DFT results

a collision-limit estimate on ωB97M(2)//PBE0-D3(BJ) predicts that the gas-phase reaction SbMe2F → SbMe2 + F (remark: not checked against measurements) has a log10 of an upper bound on the high-pressure rate constant in s⁻¹ (200 °C) of -33.7, a log10 of an upper bound on the high-pressure rate constant in s⁻¹ (300 °C) of -24.9 and a log10 of an upper bound on the high-pressure rate constant in s⁻¹ (400 °C) of -18.8.